Ge3Si [R-3m], +1.5% shear strain between [11-20] and [1-100] / PBE (remark: doubtful: the gap is so narrow that the bands may be crossed or inverted) / theoretical band-gap energy 0.1 eV
Se4WZr [Pc] / PW91 (remark: doubtful: it includes the strain energy of another functional's geometry) / enthalpy of formation -0.6 eV/atom
Al4Mo3Ti3 [Amm2] / PBE / enthalpy of formation -0.2 eV/atom
AuInLi6S4 [R-3] / PET-OMAD-S (machine-learned potential) (remark: without LO-TO splitting) / highest optical phonon frequency at Γ 420 cm^-1